{"formula": "ZrPtSSe3", "sg": "Pm", "xc": "LDA", "remark": "doubtful: it includes the strain energy of another functional's geometry", "formation energy [eV/atom]": -0.87}
{"formula": "sodium ferrite", "sg": "R-3m", "case": "+1.6% uniaxial strain along [0001], other dimensions held", "xc": "r²SCAN", "largest spin moment on one atom [μB]": 3.856, "experimental value": "unstrained NaFeO2 (β, Pna21): ordered moment 4.2 μB (for Fe, 290 K)"}
{"formula": "NaLaAu4O8", "sg": "I-4", "xc": "MACE-MPA-0+D3(BJ) (machine-learned potential)", "lowest optical phonon at the zone centre (negative if imaginary) [cm⁻¹]": 92.02}
{"formula": "Hf3Se4Te2", "sg": "C2/m", "case": "at 1.5 GPa", "xc": "HSE06", "calculated band gap [eV]": 0.56}